First-principles data

* CH3CCH2 on Si-terminated tetragonal WSi2(112): optB88-vdW//rev-vdW-DF2 (remark: the same calculation in rev-vdW-DF2 missed its lab check) formation energy (reference species: CH4(g), H2(g)) 2.03 eV
* thermal AB-cycle ALD of CoSi2 (A = Co2(CO)8, B = SiH4) on Si-terminated CoSi2(111), doses: 10 Pa for 2 s then 100 Pa for 10 s, with 5 s purges: a mean-field microkinetic model on r2SCAN+rVV10//rev-vdW-DF2 (worse than guessing on published processes) (remark: this model missed its lab check; growth from the precursor alone may be false; the model has no sink for the precursor's carbon, so any that stays limits growth; unlimited, CVD-like growth from an endless supply of gas, with solid C favoured) net GPC (Co, 400 °C) 7.6 atoms/nm², net GPC (Si, 400 °C) 15 atoms/nm²
* gas-phase ion-pair formation e⁻ + SnH2(NCMe) → SnH(NCMe)⁺ + H⁻ + e⁻, NCMe: acetonitrile: ωB97M-V//ωB97X-D3(BJ) (remark: not checked against measurements) thermodynamic threshold (T = 0 K) 7.77 eV
* Si, S on a lattice site (SSi), charge +1, spin 1/2, about C3v symmetry, nucleus: Si with 4 Si at 2.35 to 2.37 Å, 3.76 Å from the atom with the most spin, mean of 6 alike: PBEsol on HSE06 geometries local spin population from Voronoi analysis 0.009 electrons
* ordered Hf0.5Zr0.5O2 (Pc, no. 7), H-H pair (H_i–H_i), polar orthorhombic phase, alternating Hf/Zr (001) layers, charge state -1, S = 1/2, approximately C1 symmetry: PBEsol on HSE06 geometries (remark: this charge is never the stable one) N↑ − N↓ summed over all H atoms 0.27 electrons, N↑ − N↓ summed over all Hf atoms 0.06 electrons, N↑ − N↓ summed over all O atoms 0.22 electrons, N↑ − N↓ summed over all Zr atoms 0.46 electrons
* rupture of the Si–O bond of Si(OSiH3)2(OH)-OSiH3 (a molecular model of SiO2) by F⁻-assisted water attack in aqueous medium, associative pathway, 3 additional explicit waters, etchant concentration 1 mol/L: ωB97M-V/C-PCM//B3LYP-D4 (remark: this method missed its lab check) Δ‡G at 25 °C (greatest increase from the reactants or any preceding local minimum) 63.0 kJ mol⁻¹, log10 of the pseudo-first-order Eyring rate constant per bond in s⁻¹ at 25 °C and 1 mol/L etchant 1.8
* amorphous SiO2 surface with an OH density of 4.1 nm⁻², reaction O-H* + O-Hf(OH)3* → (O)2Hf(OH)2* + H2O (condensation; following O-H* + HfCl4 → O-HfCl3* + HCl and then O-HfCl3* + H2O → O-HfCl2(OH)* + HCl and then O-HfCl2(OH)* + H2O → O-HfCl(OH)2* + HCl and then O-HfCl(OH)2* + H2O → O-Hf(OH)3* + HCl; the grafted Hf is bonded to one O and one OH of the surface), cell cross-section 1.45 nm² parallel to the surface: ωB97M-V//r2SCAN+rVV10 (remark: not checked against measurements; may be largely strain; one patch of a glass that a learned potential made) activation energy Ea 0.52 eV, reverse activation energy from the adsorbed products 0.58 eV, overall energy barrier including desorption (largest rise from any state to a later one) 0.52 eV
* gas-phase dissociative electron attachment e⁻ + AsH2Me → AsH2⁻ + CH3: CCSD(T)//ωB97X-D3(BJ) (remark: not checked against measurements) thermodynamic threshold (T = 0 K) 1.40 eV